First-principles data

compound	symmetry	case	method	theoretical bandgap energy [eV]
VMn3Se6 (vanadium manganese selenide)	R-3	-	r²SCAN	0.00
Rh3IrAl4	P4/mmm	-2% biaxial strain in the (110) plane	HSE	0.00